Computed values

* CaAg3Au2 [Imm2]: r2SCAN average bond length from Ag to its 6 closest atoms 2.913 angstrom